{"formula": "WMn₂Si (tungsten manganese silicide)", "sg": "P4/mmm, tetragonal", "xc": "HSE12", "computed gap between filled and empty levels [eV]": 0.000}
{"formula": "CdSn₂ZnTe₄ (cadmium tin zinc telluride)", "sg": "P-1, triclinic", "xc": "vdW-DF2", "density of states within about 0.4 eV of the Fermi level [states/eV per atom]": 0.290}
{"formula": "TiMoPd₆ intermetallic", "sg": "Pmm2, orthorhombic", "case": "neutral titanium vacancy (V_{Ti}), periodic cell with 32 atoms", "xc": "PBEsol", "density of states within about 0.4 eV of the Fermi level [states/eV per atom]": 0.712}
{"formula": "Hf9TiIn2", "sg": "P4/mmm", "case": "Zr substituting for Hf (site 2 of 4), 1 in 18", "xc": "r2SCAN", "density of states within about 0.4 eV of the Fermi level [states/eV per atom]": 0.995}
{"formula": "Cu2InGaSe2Te2", "sg": "C2", "case": "(100) surface, 5.9 Å film", "xc": "HSE06", "computed band gap [eV]": 1.69}
{"formula": "V₄Mo intermetallic", "sg": "R-3m, rhombohedral", "case": "(0001) face, d_slab = 8.7 Å", "xc": "HSE06", "density of states within about 0.2 eV of the Fermi level [states/eV per atom]": 0.763}
{"formula": "Hf₂NbCN₂", "sg": "I4mm, tetragonal", "xc": "PET-OMat-S (machine-learned potential)", "energy of formation [eV/atom]": -1.31}
{"formula": "YGa₅Al intermetallic", "sg": "P4/mmm, tetragonal", "case": "neutral native gallium interstitial (Gaᵢ), periodic cell with 28 atoms", "xc": "r2SCAN", "density of states within about 0.4 eV of the Fermi level [states/eV per atom]": 0.362}
{"formula": "Ba₂ScO₄ (barium scandium oxide)", "sg": "I4/mmm, tetragonal", "xc": "WC", "density of states within about 0.2 eV of the Fermi level [states/eV per atom]": 1.172}
{"formula": "Ag2GaBS4", "sg": "I-4", "case": "(100) surface, 13.7 Å film", "xc": "HSE06", "mean distance to the nearest neighbour [Å]": 2.124, "distance between the film's outermost nuclei [Å]": 13.52, "shortest distance between two atoms [Å]": 1.877}
{"formula": "ScGaAl intermetallic", "sg": "Pnma, orthorhombic", "case": "(001) face, d_slab = 7.9 Å", "xc": "PBEsol", "density of states within about 0.2 eV of the Fermi level [states/eV per atom]": 0.631}
{"formula": "W3MoCr2", "sg": "P4/mmm", "xc": "PET-OMat-S (machine-learned potential)", "bulk modulus [GPa]": 268}
{"formula": "TiNi₅Cu₂ intermetallic", "sg": "I4/mmm, tetragonal", "case": "(100) face, d_slab = 9.0 Å", "xc": "r2SCAN", "work function [eV]": 4.63}
{"formula": "rock-salt HfC", "sg": "Fm-3m", "case": "Ga substituting for Hf, 1 in 16", "xc": "PBEsol", "density of states within about 0.4 eV of the Fermi level [states/eV per atom]": 0.212}
{"formula": "MoIn₂SbO₈", "sg": "Cmmm, orthorhombic", "case": "neutral oxygen vacancy (V_{O}) (next to 2 In and 1 Sb), periodic cell with 24 atoms", "xc": "PBEsol+DMFT", "remark": "not the ground state", "largest lasting moment of a d shell in the paramagnet [μB]": 0.811, "largest instantaneous moment of a d shell [μB]": 1.637}
{"formula": "NiAs-type AlP", "sg": "P63/mmc", "case": "Rh substituting for Al, 1 in 24", "xc": "HSEsol", "density of states within about 0.4 eV of the Fermi level [states/eV per atom]": 0.094}
{"formula": "NaMoF₆ (sodium molybdenum fluoride)", "sg": "Fm-3m, cubic", "case": "(001) face, d_slab = 8.4 Å", "xc": "SOGGA", "remark": "doubtful: the gap is so narrow that the bands may be crossed or inverted", "computed band gap [eV]": 0.02}
{"formula": "Al3B3As4Sb2", "sg": "P3m1", "xc": "SevenNet-l3i5 (machine-learned potential)", "shear modulus (Hill average) [GPa]": 32.45, "Young's modulus (Hill average) [GPa]": 84.13, "elastic constant C11 [GPa]": 106.6, "elastic constant C12 [GPa]": 37.29, "elastic constant C13 [GPa]": 47.72, "elastic constant C33 [GPa]": 153.7}
{"formula": "La₅Ga₂ intermetallic", "sg": "C2/c, monoclinic", "xc": "r2SCAN", "shortest distance between two atoms [Å]": 3.132}
{"formula": "Nb3V5", "sg": "Cmmm", "xc": "PBEsol", "lowest optical phonon at the zone centre (negative if imaginary) [cm⁻¹]": 24.26}
{"formula": "HgZn₂S₃ (mercury zinc sulfide)", "sg": "Pmm2, orthorhombic", "case": "neutral sulfur vacancy (V_{S}) (site 3 of 4), 48-atom cell, chemical potentials of the pure elements", "xc": "HSE06", "remark": "doubtful: it includes the strain energy of another functional's geometry", "defect formation energy [eV]": 1.93}
{"formula": "BaZnP₂O₇", "sg": "P-1, triclinic", "case": "rubidium-on-barium substitution (Rb_{Ba}), 1 out of 4", "xc": "r2SCAN", "lattice constant a [Å]": 5.317, "lattice constant b [Å]": 7.370, "lattice constant c [Å]": 7.694, "mean distance from the doped site to its 10 nearest neighbours [Å]": 2.984, "change in volume per atom [%]": 1.461}
{"formula": "LaTiSb₂ (lanthanum titanium antimonide)", "sg": "P4/nmm, tetragonal", "case": "neutral titanium vacancy (V_{Ti}), periodic cell with 32 atoms", "xc": "r2SCAN", "density of states within about 0.4 eV of the Fermi level [states/eV per atom]": 0.716}
{"formula": "VZn₃Ga₃ intermetallic", "sg": "R-3m, rhombohedral", "case": "nickel-on-zinc substitution (Ni_{Zn}), 1 out of 12", "xc": "SevenNet-0 (machine-learned potential)", "substitution energy [eV]": -0.36}